Simulation summary

We ran PBE+D3 on the (10-10) surface plane of 4H-carborundum (8.0 Å slab, dangling bonds saturated with H) and found that its VBM depth below vacuum is 5.1 eV.